Computed values

Formula & Space group & System & Functional & Remark & Result \\
\hline
Ir at the Σ9 symmetric tilt boundary with GB plane (114) and tilt axis [1$\bar{1}$0] in bcc Mo & - & solute coverage of one atom per 0.84 nm² & RPBE & only its sign in r2SCAN was checked against measurements & change in Griffith work of interfacial separation per solute atom (Rice-Wang, negative if embrittling), solute at the energetically preferred site on either fracture surface 0.18 eV \\
gas-phase dissociative electron attachment e⁻ + AlMe2(OtBu) → AlMe(OtBu) + CH3⁻ & - & - & CCSD(T)//ωB97X-D3(BJ) & not checked against measurements & 0 K thermochemical threshold energy 3.48 eV \\
silica & P4$_1$2$_1$2 & low-cristobalite structure, pulled along [100], all other stress components zero & RPBE & not checked against measurements; the crystal gives way abruptly & engineering strain at the peak of the tensile stress–strain curve 33.8 % \\
Ruddlesden-Popper Sr$_5$Ti$_4$O$_{13}$ with 2 La and 2 Na substituting for Sr per 2 formula units & - & lowest-energy arrangement among those sampled, no residual stress, space group P1, a ≤ b on the ideal Ruddlesden-Popper lattice & r²SCAN+rVV10 & not checked against measurements; its symmetry isn't settled & lattice parameter a 3.866 angstrom; lattice constant b 3.869 angstrom; c lattice parameter 35.998 angstrom; cell volume per formula unit 269.19 Å3; average M–X–M angle between connected octahedra 167.7 deg; largest deviation of α, β or γ from 90° 0.1 deg \\
niobium diboride & P6/mmm & vanadium on the Nb site & r2SCAN meta-GGA & not checked against measurements; the ideal crystal is unstable in this method & dissolution energy of V with elemental bulk V and Nb as reference states 0.16 eV \\
amorphous indium gallium zinc oxide with an atomic ratio of In:Ga:Zn = 3:2:1 & - & O atom (bonded to 4 In; 2.53 Å from the defect) at an O vacancy holding one H (charge -1; as H on metal; the missing O was bonded to 4 In; nearest metals In at 1.9 Å, In at 2.1 Å, In at 2.4 Å, In at 2.9 Å and Ga at 3.5 Å) & r2SCAN meta-GGA & such values missed their lab check; a learned potential made the glass; it may ionize in a larger cell; metals trap two of the electrons, and in HSE06 such forms are almost never as stable as charge +1 & ¹⁷O C_Q 2.52 MHz; EFG asymmetry parameter η 0.78 \\
bond scission in HCN* yielding CN* + H* on Si-terminated Mo$_3$Si(110) after adsorption of an additional 17.7 Si atoms nm⁻² & - & in-plane cell area 1.35 nm² & harmonic transition-state theory on optB88-vdW//rev-vdW-DF2 & the same calculation in rev-vdW-DF2 missed its lab check on clean surfaces' barriers; the surface itself rearranges; the layer rearranges into a lower form than its reference; the search may have missed a lower arrangement of the layer; the saddle is mainly another motion than the bond's breaking & log10 k$_b$ (s⁻¹ per site, unit coverages) at 300 °C 4.1 \\
beta-yttrium fluoride & - & $\mathrm{Br_{F}}$, Wyckoff 4c, local environment 3 × Y and 8 × F, avg. neighbor distance 2.63 Å & HSE06 hybrid DFT & the carriers may be the host's own; a charge may not be stable; the host's gap may be too narrow & (4-/3-) defect level above the top of the valence band 9.74 eV; (4-/3-) defect level below the bottom of the conduction band 0.48 eV \\
hydroxylated m-HfO$_2$($\bar{1}$11) (2.3 terminal OH and 2.3 μ-OH per nm²) & - & band of the O-H stretch of hydrogen-bonded OH bonded to two Hf (2 modes per cell) at the reacting site before the step O-H* + Si(nPr)Cl3 → O-Si(nPr)Cl2* + HCl, in-plane cell area of 1.3 nm² & DFT (PBEsol) & not checked against measurements & I$_{IR}$ per cell (E ⊥ surface) 93 km/mol \\
amorphous Ga-Zn-O with Ga:Zn = 1:5 & - & O atom (bonded to 1 Ga and 3 Zn; 3.59 Å from the defect) at an O vacancy (charge +2; the missing O was bonded to 4 Zn; nearest metals Zn at 2.0 Å, Zn at 2.2 Å, Zn at 2.6 Å, Zn at 2.9 Å and Zn at 3.3 Å) & r2SCAN meta-GGA & such values missed their lab check; a learned potential made the glass & ¹⁷O C_Q 1.78 MHz; EFG asymmetry parameter η 0.66 \\
amorphous In-Zn oxide (In:Zn = 2:1) & - & O atom (bonded to 3 In; to 4 In without the defect; 2.74 Å from the defect) at an O vacancy (charge 0; the missing O was bonded to 3 In; nearest metals In at 1.3 Å, In at 1.7 Å, In at 3.4 Å, Zn at 3.5 Å and In at 3.5 Å) & HSE06 on r²SCAN geometries & such values missed their lab check; a learned potential made the glass; the structure isn't a minimum in HSE06; it may ionize in a larger cell; includes a lasting rearrangement of the glass & ¹⁷O C_Q 5.15 MHz \\
gas-phase protonolysis TS for RhF$_6$ + H$_2$O$_2$ → Rh(OOH)F$_5$ + HF & - & reaction path with spin multiplicity 2 & ωB97X-D3(BJ) & - & imaginary frequency ν‡ (absolute value) 83 cm⁻¹; sum of Hirshfeld atomic charges Σq over the fragment from reactant 1 -0.39 e; summed atomic spin populations Σρ_spin of the reactant 1 fragment -0.01 \\
orthorhombic antimony selenide & Pnma & $\mathrm{Al_{i}}$, growth conditions chosen to minimise the dopant's formation energy, Al chemical potential -1.81 eV referenced to the element & r²SCAN+rVV10 with HSE06 band edges & a lower state may be missing; not checked against measurements & charge-state +3 formation energy (E$_F$ at the VB maximum) -1.15 eV; charge-state +2 formation energy (E$_F$ at the VB maximum) -0.25 eV; charge-state +1 formation energy (E$_F$ at the VB maximum) 0.28 eV; formation energy with the Fermi level at midgap 0.96 eV \\
the aqueous cleavage of the Si-N bond of Si(NHSiH3)(OH)2-NHSiH3 (a cluster model of silicon nitride) by water (helped by H3PO4) & - & 3 further explicit waters, etchant at 1 mol/L, associative path & ωB97M-V/SMD//B3LYP-D4 & this method missed its lab check; another of the molecules may react from a side branch more easily; ωB97M-V's Si-N barriers are far below those from measured etch rates & activation free energy at 25 °C (largest rise from the reactants or any earlier minimum) 50.8 kJ mol⁻¹; log10 of the per-bond transition state theory rate in s⁻¹ at 25 °C in 1 M etchant 3.9 \\
Mo substituted for Ti at the (131) twin boundary in TiSi$_2$ (C54 structure) & - & solute coverage 1.37 nm⁻², axes a < b < c & RPBE & not checked against measurements; the solute's site lies off the boundary plane & minimum E$_{seg}$ with respect to an equivalent bulk TiSi$_2$ site (negative if bound) 0.07 eV \\
amorphous phase of SnO$_2$ & - & reaction Sn-O + H2O → Sn-OH + H-O of one molecule with one Sn-O bond, one bond chosen for product stability, 1.97 Å long, coordination 5 O at the attacked Sn and 2 Sn at the leaving O, angle at that O 142° & rev-vdW-DF2 on r²SCAN+rVV10 geometries & not checked against measurements; a learned potential made the glass; other bonds change too; the search is unsure in glasses with a metal & relative energy ΔE of the reactant complex (free gas + empty glass = 0) -0.34 eV \\
Ga–P oxidation by H$_2$O$_2$(aq) in GaP modeled as the Ga(OH)$_2$(H$_2$O)-PH$_2$ cluster & - & no further explicit waters, etchant at 1 mol/L, an alternative to the lowest path found, multistep oxidation & ωB97M-V/SMD//B3LYP-D4 & this method missed its lab check; probably too high, as this functional overestimates saddles with a long O-O bond; the metal has fewer neighbors than in many solids, so may react far more easily than its film; the metal may hold too few waters; ωB97M-V's barriers on metals are below measured ones & activation free energy at 25 °C (largest rise from the reactants or any earlier minimum) 99.6 kJ mol⁻¹ \\
the reaction Si3H8* → SiH3SiHSiH3* + H* on Si-terminated tetragonal WSi2(112) precovered with 14.5 F per nm² & - & 1.24 nm² cell & RPBE//rev-vdW-DF2 & the layer has a lower arrangement that the search missed; the surface itself rearranges; counts from the reactant's rearranged layer; the top may be too high, as its layer is in a higher form than the reactant's; may include a further rebuilding of the surface & transition-state energy referenced to the vapor-phase reactant 1.76 eV; difference in gas-referenced transition-state energy between the covered and clean surfaces (covered − clean) 1.06 eV \\
SiH2CH3 adsorbed on Si-terminated NbSi2(10-12) precovered with 7.8 CH3 per nm² & - & 1.53 nm² cell & RPBE//rev-vdW-DF2 & the same calculation in rev-vdW-DF2 missed its lab check on clean surfaces; the surface itself rearranges; the layer rearranges into a higher form than its reference, and a lower one may exist; an adsorbed state may be short-lived; may include a further rebuilding of the surface & formation energy (gas-phase references: CH$_4$, SiH$_4$, H$_2$) 1.21 eV; adsorption energy difference from the bare surface (positive if weaker) 1.28 eV \\
SiO2 on Si0.75Ge0.25(110) strained to Si & - & Si dangling bond (backed by three Si, a centre of the Pb family) near the interface, 0.7 Å into the Si0.75Ge0.25 from interface 2, total charge 0, reaction: Si-H + HF → Si-F + H2 & r²SCAN + harmonic transition-state theory & one path at one site in one model; an end point may not be fully relaxed; the products have a lower arrangement; only H's modes are counted; no tunnelling; not checked against measurements & H/D KIE for the reverse step at 125 °C 2.3; H/D KIE for the reverse step at 400 °C 2.0 \\
adsorbate-free Ir (111) facet & - & I atom (bonded to Ti, and to Ir of the surface) of intact adsorbed TiI4, adsorbed at an areal density of 0.98/nm² & r²SCAN+rVV10 & partly dissociated, with a bond stretched by over 18%; at best metastable, as a reacted form is lower & I–Ti bond length 2.75 angstrom; d(I–Ir_surf) 2.76 angstrom; height relative to the topmost heavy atom of the surface before adsorption 2.8 angstrom \\
isolated Ni adatom on W(110) under 1.5% biaxial tensile strain & - & - & r²SCAN+rVV10 & this method missed its lab check on metal adatoms & adatom adsorption energy E$_{ads}$ (gas-phase atom as zero, negative if bound) -4.785 eV \\
ferroelectric lithium tantalate & - & $\mathrm{Fe_{Li}}$ & DD-RSH-CAM & less sure for a partly filled d or f shell; a charge may not be stable; this method missed its lab check & (-/0) defect level above the top of the valence band 6.19 eV; (-/0) defect level below the bottom of the conduction band 0.36 eV \\
monoclinic zirconia & - & ($\mathrm{Ti_{Zr}}$ + $\mathrm{V_{O}}$) complex, global-minimum configuration found for each charge state & DD-r²SCAN & not checked against measurements & defect relaxation volume in charge state +1 at E$_F$ = E$_{VBM}$ -4.1 Å3; ΔV$_{rel}$ (q = +1, E$_F$ = E$_C$) -3.8 Å3 \\